Calculated properties

1. gas-phase unimolecular decomposition of the CF₂I cation to CFI + F⁺: ωB97M-V//ωB97X-D3(BJ) (remark: not checked against measurements) 0 K dissociation energy 13.56 eV
2. amorphous In-Ga-Zn-O (In:Ga:Zn = 2:1:1), O atom (bonded to 4 In; 3.94 Å from the defect) at an O vacancy (charge +2; the missing O was bonded to 3 In and 1 Zn; nearest metals In at 2.4 Å, Zn at 2.5 Å, In at 2.6 Å, In at 2.6 Å and In at 3.4 Å): HSE06 on r2SCAN geometries (remark: such values missed their lab check; a learned potential made the glass) oxygen-17 quadrupolar coupling C_Q 2.22 MHz
3. CdPd₅Se (space group P4/mmm), r2SCAN structure: r2SCAN + Boltzmann transport with a constant mean free path (remark: not checked against measurements) transverse orbital magnetoresistance Δρ/ρ at Bλ = 100 T nm (averaged over three axes) 1.7 %, transverse orbital magnetoresistance Δρ/ρ at Bλ = 1000 T nm (averaged over three axes) 43 %, orbital Δρ/ρ (B ∥ I, three-axis average, Bℓ = 100 T nm) 0.61 %, orbital Δρ/ρ (B ∥ I, three-axis average, Bℓ = 1000 T nm) 16 %
4. F on O's site in amorphous In-Ga-Zn oxide (In:Ga:Zn = 5:1:3), at an O site originally bonded to Zn at 1.91 Å, Zn at 1.98 Å, In at 2.16 Å, In at 2.23 Å: HISS (remark: a learned potential made the glass; not checked against measurements; one site in one model) (+1/-1) level's depth below the conduction band minimum -1.42 eV
5. amorphous CaSi, melt-quenched: r2SCAN on PBEsol geometries (remark: a learned potential made the glass) rough relative contribution of calcium to the PDOS at the Fermi level 45 %, rough relative contribution of silicon to the PDOS at the Fermi level 55 %
6. TiNiSi-type AlPdY, r2SCAN structure, axes b < a < c: DFT-PBEsol ballistic conductance per unit area across the (111) plane 0.422 ×10¹⁵ S/m²
7. wurtzite GaN (space group P63mc), vacancy of Ga next to interstitial H, charge -1, C1 but nearly Cs symmetry, local vibrational mode: the 2nd highest of 4, a bend or wag of H across its bond to N: DFT-r2SCAN mode frequency (harmonic) 1053 cm⁻¹, harmonic wavenumber with deuterium substituted for the hydrogen atom of the defect 791 cm⁻¹, harmonic vibrational frequency with one ¹⁴N atom 1.03 Å from the defect's H replaced by ¹⁵N 1051 cm⁻¹
8. p(2×1)-O/Mo(110) (0.5 ML, threefold hollow), surface Mo atom (bonded to 2 O and 10 Mo, and to Cl of the adsorbate; 1.1 Å below the adsorbate-free surface's top heavy atom; one of 2 alike) beside intact adsorbed MoCl5, coverage 0.89 per nm²: r2SCAN+rVV10 (remark: partly dissociated, with a bond stretched by over 18%; at best metastable, as a reacted form is lower) minimum bond distance r_min(Mo–O) 2.03 Å, longest Mo–O bond 2.06 Å, shortest Mo–Mo bond length 2.62 Å, longest Mo–Mo bond length 3.18 Å, d(Mo–Cl_ads) 2.89 Å
9. amorphous HfO₂ with 6.7×10¹⁴ OH/cm², reaction Hf(NMe2)4 → HfC8H24N4(H)* (in which the surface's O-H bond parts, with what it took from the surface in brackets; Hf(NMe2)4 = tetrakis(dimethylamido)hafnium) at a full inhibitor layer of trimethoxy(propyl)silane (bound by Si(nPr)(OMe)3 + H* → SiC5H13O2* + CH4O; 2.5 per nm²), 1.19 nm² cell: r2SCAN+rVV10 (remark: an unconfirmed saddle; one patch of a glass that a learned potential made) r‡(N–H) for the reacting atoms 1.33 Å, r‡(O–H) for the reacting atoms 1.23 Å
10. Ga substituting for one Si atom at a depth of 1.9 Å in Si-terminated NbSi₂(101̄2): r2SCAN+rVV10 on rescaled rev-vdW-DF2 geometries (remark: the same calculation in rev-vdW-DF2 missed its lab check on pure metals) energy change on replacing one silicon atom with gallium drawn from gaseous GaH₃ less 3/2 H₂, the removed atom going to solid silicon -0.83 eV, solute segregation energy (zero at the corresponding site 4.1 Å deep, negative where this site is more stable) 0.22 eV
11. the reaction Ni(CH3NC(CH3)NCH2)* → Ni* + CH3NC(CH3)NCH2* on Ni/Si-terminated NiSi(111): rev-vdW-DF2 (remark: this method missed its lab check; the saddle has no imaginary mode on a rigid slab) reaction barrier measured from the adsorbed reactant 0.81 eV
12. (101) surface of α-cristobalite SiO₂ with a single-silanol density of 4.9 nm⁻², C atom (in C8H23HfN4; bonded to 3 H and C; one of 2 alike) of the adsorbed product of the step O-Hf(NEtMe)3* + Me2NNH2 → O-Hf(NEtMe)2(NHNMe2)* + HNEtMe (earlier: Hf(NEtMe)4 binds at O-H and loses NEtMe as HNEtMe), coverage 0.61 per nm²: PBEsol ΔSCF on r2SCAN+rVV10 geometries (remark: its lab check passed, but had no case like this; the product may have lower forms) BE(C 1s) relative to E_vac of the surface prior to adsorption (single-line experimental calibration) 289.66 eV
13. the reaction N2* → 2 N* on Rh(111) precovered with 9.9 O per nm², 1.01 nm² cell: rev-vdW-DF2 (remark: this method missed its lab check on clean surfaces' barriers; the barrier may be too high, as the path starts above the reactants' lowest state; the layer rearranges into a higher form than its reference, and a lower one may exist; the search may have missed a lower arrangement of the layer) reaction barrier measured from the adsorbed reactant 3.77 eV, TS energy vs. gas-phase reactant 3.64 eV
14. vacancy of Sb beside a vacancy of Sb in free-standing monolayer antimonene (buckled honeycomb): rev-vdW-DF2 favored charge state with the Fermi energy at the gap centre 0.00 e
15. antipolar orthorhombic Pbca Hf₀.₅Zr₀.₅O₂ with a gallium cation fraction of 6.25% and a compensating oxygen-vacancy concentration of 1.56% of O sites, stress-free, one quasi-random Hf15Zr15Ga2O63 cell: r2SCAN+rVV10 average Bader charge of Ga 2.00 e, average Bader charge of Hf 2.73 e, average Bader charge of Zr 2.68 e, average Bader charge of O -1.35 e
16. polar orthorhombic (Pca21) Hf0.5Zr0.5O2 with La on 6.25% of the cation sites and compensating vacancies on 1.56% of the O sites, (001) film at +1% biaxial strain, one quasi-random Hf15Zr15La2O63 cell, uniform polarization reversal with oxygen crossing the cation planes, through Pbcm: DFT-r2SCAN (remark: the same calculation in r2SCAN+rVV10 missed its lab check; real films switch at far lower fields) ideal coercive field from the steepest point of the switching energy profile, forward 16.8 MV/cm, backward intrinsic coercive field (maximum-slope estimate from the switching path) 16.6 MV/cm
17. Ta(NH₂)I₂* → Ta(NH₂)I* + I* on the N-terminated ε-TaN(101̄1) surface: r2SCAN+rVV10//rev-vdW-DF2 (remark: this method puts whole depositions too far uphill) reaction energy with each species adsorbed separately -0.60 eV
18. pair of neutral Be and Ne atoms in vacuum, lowest electronic state found, relative to the separate atoms: scalar-relativistic r2SCAN (remark: not checked against measurements) interaction potential at an internuclear distance of 0.05 Å 8351.6 eV, interaction potential at an internuclear distance of 0.07 Å 5364.9 eV, interaction potential at an internuclear distance of 0.1 Å 3234.6 eV, interaction potential at an internuclear distance of 0.125 Å 2289.0 eV, interaction potential at an internuclear distance of 0.15 Å 1687.0 eV, interaction potential at an internuclear distance of 0.2 Å 995.3 eV
19. bare, unpassivated amorphous InGaZnO₄, Cl atom (in Cl5Si2; bonded to Si, and to Zn of the surface) of reacted Si2Cl6 (split into Cl5Si2 (on O and Zn) and Cl (on Ga)), coverage 0.86 per nm²: HSE06 ΔSCF on r2SCAN+rVV10 geometries (remark: not checked against measurements; one small patch, and a learned potential made the glass; other products may be lower) Cl 2p3/2 binding energy minus that of Cl bonded to Si in gaseous Si₂Cl₆ -0.03 eV
20. Ba₃Li₄Sn₈ (space group C2/m), r2SCAN structure, axes b < c < a: HSE06 + Boltzmann transport with a constant mean free path (remark: the same calculation in r2SCAN missed its lab check; a component's sign depends on the scattering that is assumed; so anisotropic that a polycrystal's value can lie far from the mean) 295 K ordinary Hall coeff. (low field, avg. over directions, − for electrons, + for holes) -49.6 ×10⁻¹⁰ m³/C
21. the reaction CHNH* → CNH* + H* on Hf/N-terminated HfN(100): RPBE//rev-vdW-DF2 (remark: the program warned about an electronic state) reaction barrier measured from the adsorbed reactant 1.25 eV
22. Ru(0001)-p(2×2)-O (θ = 1/4, hcp sites), C atom (bonded to H and 2 N; C-N 1.32 to 1.33 Å) of intact adsorbed 1,2,4-triazole, coverage 0.99 per nm²: r2SCAN on r2SCAN+rVV10 geometries Q_Bader of C (ground state) 1.14 e, final-state partial charge on C from Bader analysis, including the charge of the core hole -0.24 e, screening electrons gained by the adsorbate with the core hole (Bader count, which overstates charge transfer) 0.69
23. amorphous In-Ga-Zn-O (In:Ga:Zn = 2:3:1), O atom (of a hydroxyl; neighbours Ga at 1.88 Å (which has 5 O), In at 2.21 Å (6 O); H at 0.971 Å; 0.97 Å from the defect) at interstitial H (charge +1; as a hydroxyl; nearest metals Ga at 2.4 Å, In at 2.4 Å, Zn at 2.5 Å, Ga at 2.6 Å and Ga at 2.9 Å): HSE06 ΔSCF on r2SCAN geometries (remark: a learned potential made the glass; without the cell's charged background, about 0.2 eV higher per unit of positive charge) O 1s core-level shift (CLS) from the mean O binding energy in the pristine film 1.80 eV
24. ZnF2(110), ligand transfer F* + AlCl(CH3)2 → CH3* + AlFCl(CH3), which hands CH3 to a top Zn atom (originally bonded to 5 F), 1.65 nm² cell: ωB97M-V//r2SCAN+rVV10 (remark: not checked against measurements) adsorption energy before reaction (negative if bound) -2.13 eV, energy of reaction between the separated reactants and the separated products 0.37 eV, ΔE from separated reactants to adsorbed products, prior to desorption -2.08 eV, desorption energy of the product molecule 2.45 eV, energy of reaction from isolated reactants to desorbed products, with the surface in its most stable structure found 0.16 eV